Computed values

## LiCuMnF4 [Imma]
PBE+U results
formation energy from the elements: -2.48 eV atom⁻¹

## Ga8P7As [Cm]
DFT-LDA results
remark: doubtful: it includes the strain energy of another functional's geometry
formation energy from the elements: -0.38 eV atom⁻¹

## FeNiO3 [R-3]
r²SCAN results
remark: doubtful: it includes the strain energy of another functional's geometry
formation energy from the elements: -1.35 eV atom⁻¹

## BaTb2Mn2O7 [C2/m]
PBE+U results
formation energy from the elements: -3.04 eV atom⁻¹

## Ca2Mn2Ga [C2/c]
GGA-PBE results
formation energy from the elements: 0.12 eV atom⁻¹

## HfMoN2 [P-6]
PET-OMat-S (machine-learned potential) results
formation energy from the elements: -1.05 eV atom⁻¹

## WZrS2Te2 [P-6m2]
PBE+D3(BJ) results
formation energy from the elements: -0.69 eV atom⁻¹

## Si2CGe [Pmn21]
PBE+D3 results
remark: doubtful: it includes the strain energy of another functional's geometry
formation energy from the elements: 0.18 eV atom⁻¹

## Rb4IrAuC4 [P-3m1]
GGA-PBE results
formation energy from the elements: 0.09 eV atom⁻¹

## CoAg4 [P-1]
PET-OMat-S (machine-learned potential) results
formation energy from the elements: 0.26 eV atom⁻¹

## NiCu2Al5 [Pmm2]
PET-OMat-S (machine-learned potential) results
formation energy from the elements: -0.18 eV atom⁻¹

## Ti3Ag [Pm-3m]
SCAN results
remark: doubtful: it includes the strain energy of another functional's geometry
formation energy from the elements: 0.03 eV atom⁻¹

## Co3TeO6 [R3]
r²SCAN results
remark: not the ground state; doubtful: it includes the strain energy of another functional's geometry
formation energy from the elements: -1.12 eV atom⁻¹

## La2BiAlO6 [P4/mmm]
GGA-PBE results
remark: doubtful: it includes the strain energy of another functional's geometry
formation energy from the elements: -2.18 eV atom⁻¹

## Rb5Au3 [P3m1]
GGA-PBEsol results
remark: doubtful: it includes the strain energy of another functional's geometry
formation energy from the elements: -0.02 eV atom⁻¹

## Tm2Ni17B3 [R-3m]
GGA-PBE results
formation energy from the elements: -0.19 eV atom⁻¹